DFT results

At the hybrid DFT (HSE06) level, B7As3Sb4 (R3) (-3.6% biaxial strain in the (0001) plane, other dimensions held) (remark: doubtful: two programs disagree under PBEsol) shows an energy difference ΔE with respect to the unstrained lattice of 47.08 meV/atom. According to DFT (LDA), nickeline (NiAs) ((10$\bar{1}$0) plane strained biaxially by +1.5%) has a computed electronic band gap of 0.00 eV. As measured, unstrained NiAs (niccolite, P63/mmc) has a band gap of 0 eV (metallic, no gap).